Computed values

Calculations on the aqueous oxidation of the Si-Si bond of SiH-Si across the dimer of a nine-atom cage cut from Si(100) and capped with H (a cluster model of silicon) by H2O2 (3 further explicit waters, etchant at 1 mol/L, multistep oxidation) with ωB97M-V/SMD//B3LYP-D4 (remark: this method missed its lab check; the change with temperature is unreliable) yield a largest free energy barrier at 80 °C measured from the reactants or any preceding minimum of 130.2 kJ mol⁻¹ and a log10(k_Eyring/s⁻¹) per bond at 80 °C with 1 mol/L etchant of -6.4.
With optB88-vdW//rev-vdW-DF2, we obtain for the reaction Ru(Me-amd)2(CO)2(g) + 3 HCHO(g) → Ru(s) + 2 C2H4(g) + 4 HCN(g) + 5 CO(g) + 6 H2(g) (Me-amd: N,N'-dimethylacetamidinate) (remark: this method missed its lab check, putting depositions too far uphill) an E_elec(products) − E_elec(reactants) of 10.71 eV, a reaction free energy ΔG(T = 200 °C, pi = 1 bar for each gas) of 0.31 eV, a reaction free energy ΔG(T = 300 °C, pi = 1 bar for each gas) of -1.49 eV and a reaction free energy ΔG(T = 400 °C, pi = 1 bar for each gas) of -3.29 eV.
Calculations on Co(CH3NC(CH2)NCH3)* → Co* + CH3NC(CH2)NCH3* on the Si-terminated CoSi2(111) surface with rev-vdW-DF2 (remark: this method puts whole depositions too far uphill) yield a reaction energy with each species adsorbed separately of -0.28 eV.
With CCSD(T)//ωB97X-D3(BJ), we obtain for the gas-phase dissociative electron attachment e⁻ + BH3(CO) → BH2(CO) + H⁻ (remark: not checked against measurements) a thermochemical onset at 0 K of 2.61 eV.
With RPBE at r²SCAN's lattice, we obtain for the (Se_{Si}–O_{i}) defect complex in elemental silicon (charge +1, Cs symmetry, local vibrational mode: the highest of 2, an asymmetric Si-O-Si stretch) an ω_harm (64-site cell, 1 k-point) of 1071 cm-1.
Calculations on Sn_{Zn} in zinc(II) selenide (charge +2, no free-carrier scattering, 1e20 defects/cm³) with PBEsol (partly with r²SCAN force constants) + T-matrix and Boltzmann transport (remark: the same calculation in r2SCAN missed its lab check on dopants that give free carriers; the defect's scattering is probably a little low; the change in the bonds probably reaches beyond the atoms calculated) yield a phonon thermal conductivity at 300 K with defect-induced force-constant changes but no mass difference of 15.6 W/(m·K).
With rev-vdW-DF2//r²SCAN+rVV10, we obtain for the reaction Ga* + 3 F* + 3 CH4(g) → Ga vacancy + Ga(CH3)3(g) + 3 HF(g) at a top Ga atom (originally bonded to 6 F) on sixfold-coordinated site on GaF3(01-12) (2.01 nm² cell) (remark: r2SCAN+rVV10 missed its lab check on which materials etch) an overall reaction energy per atom removed of 6.46 eV.
With r²SCAN+rVV10 with HSE06 band edges, we obtain for Sb_{Mo} in 2H-molybdenum(IV) sulfide (remark: such peaks were too low in GaN; this method missed its lab check on levels) a PL peak position for radiative electron capture by the 0 charge state of 1.10 eV.
With transition-state theory on ωB97M-V//r²SCAN+rVV10, we obtain for the reaction O-TaCl4* + GeH4 → O-TaHCl3* + GeH3Cl (ligand swap with a co-reactant; following O-H* + TaCl5 → O-TaCl4* + HCl; the grafted Ta is bonded to one O and one OH of the surface) on α-cristobalite SiO2(101) with 4.9 single silanols per nm² (1.63 nm² cell) (remark: not checked against measurements; the products lie above the transition state) a lg(k/s⁻¹), adsorbed state → TS, at 300 °C of 2.2 and a lg(k/s⁻¹), adsorbed state → TS, at 400 °C of 3.6.
With transition-state theory on r²SCAN+rVV10, we obtain for the reaction RuO4 → RuO3* + O* at a full inhibitor layer of aniline (bound by aniline → C6H6N* + ½ H2; 5.4 per nm²), less one molecule per cell, on bare copper(111) (1.48 nm² cell, gas at 10 Pa) (remark: not checked against measurements; from a constrained structure, not a true saddle; the adsorbed precursor is ionized, so this holds only at about one per cell; the rate leaves out the wait in a deeper state, so may be far too fast; the top may be a constrained point on the way into the layer; with estimated vibrations) a kB T² d ln k/dT for the reaction from the adsorbed state at 250 °C of 0.91 eV, a log10 of the prefactor of the reaction from the adsorbed state in s⁻¹ at 250 °C of 12.1 and a log10(k/s⁻¹) from the adsorbed state at 250 °C of 3.3.
Calculations on an O atom (neighbours Zn at 1.85 Å (which has 3 O), Ga at 1.92 Å (4 O), Zn at 2.14 Å (4 O), In at 2.41 Å (6 O); 1.92 Å from the defect) at an O vacancy (charge +2; the missing O was bonded to 1 Ga and 2 Zn; nearest metals Zn at 2.0 Å, Zn at 2.0 Å, Ga at 2.6 Å, Ga at 2.9 Å and In at 3.7 Å) in amorphous form of InGaZnO4 with LAK on r²SCAN geometries (remark: such values missed their lab check; a learned potential made the glass; includes a lasting rearrangement of the glass) yield an electric quadrupole coupling constant C_Q of the O-17 nucleus of -3.63 MHz and an electric-field-gradient (EFG) asymmetry η of 0.69.
With r2SCAN meta-GGA, we obtain for I_{Ge} in ordered Ge0.25Si0.75 [P-4m2, no. 115] (an ordered alloy) a nearest-neighbour I–Si distance, charge state +1 of 2.72 Å, an I off-site displacement, q = +1 of 0.08 Å, a nearest-neighbour I–Si distance, charge state 0 of 2.70 Å and an I off-site displacement, q = 0 of 0.30 Å.
Calculations on C on O's site next to S on O's site in monoclinic HfO2 [P21/c] (charge 0, on the O site with 3 Hf at 2.04 to 2.14 Å and the O site with 4 Hf at 2.14 to 2.25 Å, atom: C with 1 S at 1.82 Å and 4 Hf at 2.18 to 2.62 Å, part of the defect) with PBEsol ΔSCF on r²SCAN geometries (remark: such values missed their lab check) yield a C 1s core-level binding energy shift relative to interstitial C in charge state +4 of -9.43 eV.
Calculations on the gas-phase reaction B(OEt)3 + NH3 → B(NH2)(OEt)2 + EtOH with ωB97M(2)//PBE0-D3(BJ) (remark: not checked against measurements) yield a reaction enthalpy at 298 K of 38.1 kJ mol⁻¹.
Calculations on the gas-phase dissociation InMe(CF3) → InMe + CF3 with CCSD(T)//ωB97X-D3(BJ) (remark: not checked against measurements) yield a BDE at 0 K of 1.14 eV.
With r²SCAN ΔSCF, we obtain for Al on Ge's site next to interstitial H in diamond-cubic Ge [Fd-3m] (at the measured lattice, charge 0, atom: Al with 1 H at 1.69 Å and 3 Ge at 2.41 to 2.43 Å, part of the defect) (remark: such values missed their lab check, which had only other elements; one k-point can split like atoms by about 0.3 eV) an Al 2p core-level shift with respect to Al_Ge in the -1 charge state of 0.78 eV, an initial-state contribution to the Al 2p core-level shift relative to substitutional Al on the Ge site in charge state -1 of 0.69 eV and a final-state screening term in ΔEB(Al 2p) relative to Al_Ge(q = -1) of 0.09 eV.
Calculations on H2O adsorbed on a full inhibitor layer of aniline (bound by aniline → C6H6N* + ½ H2; 2.0 per nm²) on bare Co(0001) (1.47 nm² cell) with r²SCAN+rVV10 (remark: this method missed its lab check on layers' densities and losses; includes a rearrangement of the surface) yield a molecular adsorption energy (negative if bound) of -0.82 eV.
With rev-vdW-DF2, we obtain for P on S's site in free-standing monolayer 2H-WS2 a charge state with the lowest formation energy at midgap EF of -1 e.
Calculations on one added water molecule (whole or as two hydroxyls) in amorphous In-Zn oxide (In:Zn = 2:1) (at a site beside a void where it rests at charge 0 as two hydroxyls, with O bonded to In at 2.19 Å, In at 2.22 Å, In at 2.29 Å, and O bonded to In at 2.14 Å, In at 2.22 Å, In at 2.50 Å) with HSE06 hybrid DFT (remark: a learned potential made the glass; not checked against measurements, and a related check on crystals missed; one site in one model) yield an energy of the hydroxyl pair with respect to the undissociated molecule of -0.32 eV.
With r²SCAN+rVV10 with HSE06 band edges, we obtain for Sn_{Sb} in indium(III) antimonide (remark: this method missed its lab check) a most positive thermodynamically stable charge state of 0.00 e and a minimum stable charge state of -1 e.
Calculations on one impact of a neutral 14.3 eV Xe atom on bare Pt(111) slab (incident at 45° from the normal, on a line that passes 1.59 Å from Pt at the top and 1.69 Å from Pt at the top, slab at 0 K, depths below the host's highest atom, negative above it) with r²SCAN molecular dynamics (remark: one trajectory, not a mean) yield a kinetic energy of the substrate at t = 303.9 fs of 2.42 eV.
With optB88-vdW//rev-vdW-DF2, we obtain for the decomposition CH3CH2CH3* → CH3CH2CH2* + H* over Al-terminated γ-TiAl(110) (remark: the same calculation in rev-vdW-DF2 missed its lab check) a transition-state energy relative to the adsorbed reactant of 1.56 eV and an apparent activation barrier, referenced to the gas-phase reactant of 1.23 eV.
With r2SCAN meta-GGA, we obtain for Si on Zr's site next to interstitial H in monoclinic ZrO2 [P21/c] (charge -1, C1 symmetry, local vibrational mode: the highest of 6, mainly a stretch of Si-H) a deuterium isotopic shift Δν in the harmonic approximation (D substituted for the defect H) of -758.4 cm-1, a harmonic isotopic frequency ratio ω_H/ωD (D substituted for the H atom of the defect) of 1.391 and a change in harmonic wavenumber when the defect's silicon-28 atom is replaced by silicon-30 of -2.9 cm-1.
With DFT (PBEsol), we obtain for polar orthorhombic (Pca21) ZrO2 with Ti on 12.5% of the cation sites ((001) film at +2% biaxial strain, one quasi-random Zr28Ti4O64 cell) (remark: not checked against measurements) a mean strain-clamped static permittivity, electronic plus ionic of 42.7, a through-thickness static dielectric constant at fixed strain of 51.8, a direction-averaged optical permittivity of 5.69, a low-frequency dielectric constant along [100], the long axis, at constant strain of 26.1, a low-frequency dielectric constant along [010], clamped cell of 50.3 and a clamped static relative permittivity along the polar axis c of 51.8.